AgTe3 (P21/c) / r2SCAN meta-GGA / density 5.86 g/cm³ / cohesive energy 2.40 eV/atom
Ru4LaSrAs4 (Cmmm, no. 65) / r2SCAN meta-GGA / density 7.95 g/cm³ / energy above competing phases 12 meV/atom / cohesive energy 5.05 eV/atom / states at Fermi level 0.44 per eV per atom
cobaltous chloride (Pa-3, no. 205) / DFT (PBE) / density 3.89 g/cm³ / energy above competing phases 179 meV/atom / cohesive energy 3.06 eV/atom; vs observed: CoCl2 (C19, R-3m): density 3.367 g/cm³; CoCl2 (R-3m): cohesive energy 3.42 eV per atom (heats of formation)
Cu2TlO4 (C2/c, no. 15) / r2SCAN meta-GGA / density 8.58 g/cm³ / energy above competing phases -22 meV/atom / cohesive energy 3.78 eV/atom
Li4PrZnSb3 (R3m) / r2SCAN+rVV10 / density 4.89 g/cm³
InYTe2 (R-3m, no. 166) / r2SCAN meta-GGA / density 5.59 g/cm³ / energy above competing phases 22 meV/atom / cohesive energy 3.92 eV/atom
MgLiPS4 (I-4, no. 82) / DFT (PBE) / density 1.94 g/cm³ / energy above competing phases 17 meV/atom / cohesive energy 3.54 eV/atom
Fe7Sb (Im-3m, no. 229) / r2SCAN meta-GGA / density 8.24 g/cm³ / energy above competing phases 69 meV/atom / cohesive energy 4.33 eV/atom / states at Fermi level 0.43 per eV per atom
GdMgZn2 (Fm-3m) / r2SCAN meta-GGA / density 6.52 g/cm³ / energy above competing phases -35 meV/atom / cohesive energy 2.51 eV/atom / states at Fermi level 0.33 per eV per atom
TaScRa2O6 (Fm-3m, no. 225) / r2SCAN meta-GGA / density 8.88 g/cm³ / cohesive energy 6.60 eV/atom
IrBiF6 (R-3, no. 148) / r2SCAN meta-GGA / density 7.16 g/cm³ / cohesive energy 3.85 eV/atom
BiPtPd5Gd (P4/mmm, no. 123) / r2SCAN meta-GGA / density 13.08 g/cm³ / energy above competing phases 60 meV/atom / cohesive energy 4.58 eV/atom / states at Fermi level 0.25 per eV per atom
LuSbO4 (P2/c, no. 13) / r2SCAN meta-GGA / density 8.03 g/cm³ / energy above competing phases 18 meV/atom / cohesive energy 5.62 eV/atom
BaSi(BO3)2 (R-3) / r2SCAN meta-GGA / density 4.26 g/cm³ / energy above competing phases 102 meV/atom / cohesive energy 6.49 eV/atom
InTh (P4/mmm, no. 123) / r2SCAN meta-GGA / density 9.91 g/cm³ / energy above competing phases 79 meV/atom / cohesive energy 4.51 eV/atom / states at Fermi level 1.00 per eV per atom
Cu3K8O8 (P-1, no. 2) / r2SCAN meta-GGA / density 3.35 g/cm³ / energy above competing phases 23 meV/atom / cohesive energy 3.35 eV/atom
CdSb2 (I4122, no. 98) / r2SCAN+rVV10 / density 6.27 g/cm³ / energy above competing phases 20 meV/atom / cohesive energy 2.34 eV/atom
YVO3 (Pnma) / r2SCAN+rVV10 / density 5.60 g/cm³ / energy above competing phases -55 meV/atom / cohesive energy 6.93 eV/atom
VNbSi (I4/mmm, no. 139) / r2SCAN meta-GGA / density 6.47 g/cm³ / cohesive energy 5.92 eV/atom / states at Fermi level 0.57 per eV per atom
sulfuryl dichloride (Fdd2, no. 43) / r2SCAN+D4 / density 2.10 g/cm³ / energy above competing phases -83 meV/atom
TaNbN (Pca21) / DFT (PBEsol) / density 12.13 g/cm³ / states at Fermi level 0.42 per eV per atom
NaCl-type cerium(III) nitride / r2SCAN meta-GGA / density 7.81 g/cm³ / cohesive energy 6.08 eV/atom / states at Fermi level 0.884 per eV per atom; vs observed: density 7.89 g/cm³ (cubic, 298 K), cohesive energy 293 kcal/mol, or 6.35 eV per atom (six-coordinate structure)
half-Heusler lithium zinc nitride / r2SCAN+rVV10 / density 5.03 g/cm³ / cohesive energy 3.12 eV/atom; vs observed: density 4.61 g/cm³ (antifluorite type)
FeLa2BaS5 (I4/mcm, no. 140) / DFT (PBE) / density 4.85 g/cm³ / energy above competing phases 37 meV/atom / cohesive energy 5.19 eV/atom